Simulation summary

HSE06 on r2SCAN+rVV10 geometries run on substrate-free Hf0.5Zr0.5O2 film 6 cation layers thick, cut parallel to the (001) plane of the non-polar Pbcn crystal, indexed on a 5.0 × 5.7 × 5.2 Å cell, Hf and Zr in alternate planes, with 1 H2O taken up on each face per 28 Å² cell (remark: not checked against measurements; sensitive to the arrangement of H; the k-mesh can miss a band edge) finished: electron affinity from the bulk CBM, averaged over both surfaces = 1.19 eV